Calculated properties

At the LAK on r²SCAN geometries level, an H on metal at an O vacancy holding one H (charge +1) in low-density amorphous InGaZnO4 (5.53 g/cm³) (remark: such values missed their lab check, which had only other elements; a learned potential made the glass; some sites aren't minima in HSE06; some sites include a lasting rearrangement of the glass) shows a size of the quadrupole coupling C_Q of ²H (mean over the 6 sites where it's bonded to 1 In and 1 Ga) of 0.062 MHz.

At the LAK on r²SCAN geometries level, an H on metal at an O vacancy holding two H (charge +2) in a-InGaZnO (In:Ga:Zn = 10:1:1) (remark: such values missed their lab check, which had only other elements; a learned potential made the glass) shows a size of the quadrupole coupling C_Q of ²H (mean over 4 sites) of 0.044 MHz, a size of the quadrupole coupling C_Q of ²H (lowest of 4 sites) of 0.022 MHz, a size of the quadrupole coupling C_Q of ²H (highest of 4 sites) of 0.069 MHz and a scatter (1σ) of the size of the quadrupole coupling C_Q of ²H (over 4 sites) of 0.021 MHz.

According to HSE06 on r²SCAN geometries, an H on metal at an O vacancy holding two H (charge +2) in a-InGaZnO (In:Ga:Zn = 2:1:2) (remark: such values missed their lab check, which had only other elements; a learned potential made the glass; some sites aren't minima in HSE06) has a size of the quadrupole coupling C_Q of ²H (mean over 4 sites) of 0.052 MHz, a size of the quadrupole coupling C_Q of ²H (lowest of 4 sites) of 0.031 MHz, a size of the quadrupole coupling C_Q of ²H (highest of 4 sites) of 0.073 MHz and a scatter (1σ) of the size of the quadrupole coupling C_Q of ²H (over 4 sites) of 0.020 MHz.

At the HSE06 on r²SCAN geometries level, an H on metal at an O vacancy holding one H (charge -1; with two electrons trapped on metals) in non-crystalline In-Zn oxide of metal composition In:Zn = 1:1 (remark: such values missed their lab check, which had only other elements; a learned potential made the glass; most sites may ionize in a larger cell; some sites aren't minima in HSE06; most sites are probably less stable than at charge +1) shows a size of the quadrupole coupling C_Q of ²H (mean over 5 sites) of 0.057 MHz, a size of the quadrupole coupling C_Q of ²H (lowest of 5 sites) of 0.041 MHz, a size of the quadrupole coupling C_Q of ²H (highest of 5 sites) of 0.075 MHz and a scatter (1σ) of the size of the quadrupole coupling C_Q of ²H (over 5 sites) of 0.015 MHz.

At the HSE06 on r²SCAN geometries level, an H on metal at interstitial H (charge -1) in amorphous In-Ga-Zn oxide (In:Ga:Zn = 1:1:2) (remark: such values missed their lab check, which had only other elements; a learned potential made the glass; some sites include a lasting rearrangement of the glass; most sites probably have a lower form) shows a size of the quadrupole coupling C_Q of ²H (mean over 21 sites) of 0.064 MHz, a size of the quadrupole coupling C_Q of ²H (lowest of 21 sites) of 0.033 MHz, a size of the quadrupole coupling C_Q of ²H (highest of 21 sites) of 0.110 MHz, a scatter (1σ) of the size of the quadrupole coupling C_Q of ²H (over 21 sites) of 0.021 MHz, a size of the quadrupole coupling C_Q of ²H (mean over the 4 sites where it's bonded to 1 Ga and 1 Zn) of 0.074 MHz and a size of the quadrupole coupling C_Q of ²H (mean over the 8 sites where it's bonded to 1 In and 1 Zn) of 0.063 MHz.

At the LAK on r²SCAN geometries level, an H on metal at interstitial H (charge -1) in amorphous In-Ga-Zn oxide (In:Ga:Zn = 2:1:3) (remark: such values missed their lab check, which had only other elements; a learned potential made the glass; some sites aren't minima in HSE06; some sites include a lasting rearrangement of the glass; most sites probably have a lower form) shows a size of the quadrupole coupling C_Q of ²H (mean over 8 sites) of 0.067 MHz, a size of the quadrupole coupling C_Q of ²H (lowest of 8 sites) of 0.045 MHz, a size of the quadrupole coupling C_Q of ²H (highest of 8 sites) of 0.095 MHz and a scatter (1σ) of the size of the quadrupole coupling C_Q of ²H (over 8 sites) of 0.017 MHz.